DFT results

Compound & Symmetry & Functional & Remark & Energy of mixing ΔE$_{mix}$ (reference states: RuAl and CoAl, both in space group Pm$\bar{3}$m) [meV atom⁻¹] \\
\hline
Al$_2$RuCo & P4/mmm & PBE & doubtful: it includes the strain energy of another functional's geometry & -11.79 \\